r²SCAN+rVV10 gives perovskite SrZrO3 with 2 Ta for Zr and 1 Sr vacancy in 8 formula units (lowest arrangement found, stress-free, space group P1) (remark: not checked against measurements) an ECoN(Zr) of 5.9, a largest deviation of Zr from its ideal lattice site of 0.08 angstrom, an avg. bond distance for Ta of 1.993 angstrom, a minimum first-shell bond length R_min of Ta of 1.960 angstrom, an ECoN(Ta) of 6 and a largest deviation of Ta from its ideal lattice site of 0.03 angstrom.

rev-vdW-DF2//r²SCAN+rVV10 gives the etch step (*Ge)Ge(OH)3 + HCl(g) → *GeH + GeCl(OH)3(g) (HCl breaking the last Ge-Ge back bond) on Ge(111) surface with each topmost Ge atom bonded to one H atom (cell area 1.25 nm²) (remark: not checked against measurements) an E_ads = E(surface + reactant) − E(surface) − E(reactant) of -0.44 eV, a ΣE(isolated products) − ΣE(isolated reactants) of 0.13 eV, an energy of reaction from infinitely separated reactants to surface-bound products prior to desorption of -0.14 eV and an energy required to desorb the volatile reaction product of 0.27 eV.